Simulation summary

## YLuHf4Zr2 (Pmm2)
MACE-MPA-0 (machine-learned potential) results
LuHf2Zr–YHf2Zr mixing energy (P-6m2 endmembers as reference): 0.845 meV/atom